According to MACE-MPA-0 (machine-learned potential), the (001) surface of neptunium selenide (Np₂Se₅) (P4₂/nmc, tetragonal) (15.5 Å thin film) has a surface energy σ of 0.40 J/m^2.
According to HSE, the (010) surface of cesium rubidium palladium sulfide (CsRbPdS₂) (Imm2, orthorhombic) (11.0 Å thin film) has a surface energy σ of 0.48 J/m^2.
According to GGA-PBEsol, the (101) surface of W-Ru-Ir compound W₃RuIr₂ (P4/mmm, tetragonal) (5.4 Å thin film) has a surface energy σ of 3.29 J/m^2.
At the DFT-LDA level, the (001) surface of scandium germanide (ScGe₃) (Cmcm, orthorhombic) (3.8 Å thin film) (remark: doubtful: it includes the strain energy of another functional's geometry) shows a surface energy σ of 1.12 J/m^2.
At the HSE level, the (10-10) surface of Y3FeAl3Sn2 (P-62m) (6.2 Å film) (remark: doubtful: it includes the strain energy of another functional's geometry) shows a surface energy σ of 1.20 J/m^2.
At the SOGGA level, the (001) surface of zinc tungsten oxide (Zn₂WO₄) (C2/c, monoclinic) (6.5 Å thin film) (remark: doubtful: it includes the strain energy of another functional's geometry) shows a surface energy σ of 0.83 J/m^2.
According to HSE, the (100) surface of aluminum titanium tantalum oxide (AlTiTaO₆) (P4₂nm, tetragonal) (4.6 Å thin film) has a surface energy σ of 1.00 J/m^2.
According to HSE, the (100) surface of Ru2PtCuAl2 (Cmmm) (8.3 Å film) (remark: doubtful: it includes the strain energy of another functional's geometry) has a surface energy σ of 2.30 J/m^2.
At the BEEF-vdW level, the (110) surface of Pd-Cu compound Pd₄Cu₅ (I4/mmm, tetragonal) (22.6 Å thin film) (remark: doubtful: it includes the strain energy of another functional's geometry) shows a surface energy σ of 1.38 J/m^2.
At the r2SCAN+SOC level, the (010) surface of cesium zinc arsenide (CsZnAs) (C2/m, monoclinic) (10.4 Å thin film) (remark: doubtful: it includes the strain energy of another functional's geometry) shows a surface energy σ of 0.47 J/m^2.
According to r²SCAN, the (110) surface of La-Ag-In-Ga compound LaAgInGa (F-43m, cubic) (7.5 Å thin film) has a surface energy σ of 0.77 J/m^2.
At the HISS level, the (010) surface of scandium cobalt phosphide (ScCoP) (Pnma, orthorhombic) (5.6 Å thin film) (remark: doubtful: it includes the strain energy of another functional's geometry) shows a surface energy σ of 2.12 J/m^2.
According to SOGGA, the (100) surface of scandium nickel silicide (Sc₂Ni₂Si) (Immm, orthorhombic) (5.8 Å thin film) (remark: doubtful: it includes the strain energy of another functional's geometry) has a surface energy σ of 2.04 J/m^2.
At the MS-B86bl level, the (001) surface of americium phosphide (AmP) (Fm-3m, cubic) (11.2 Å thin film) (remark: doubtful: it includes the strain energy of another functional's geometry) shows a surface energy σ of 0.75 J/m^2.
At the GGA-PBEsol level, the (100) surface of V5Mo2 (C2/m) (9.0 Å film) shows a surface energy σ of 3.16 J/m^2.
According to SevenNet-l3i5 (machine-learned potential), the (11-20) surface of MnFeNi2 (R3m) (4.9 Å film) has a surface energy σ of 2.18 J/m^2.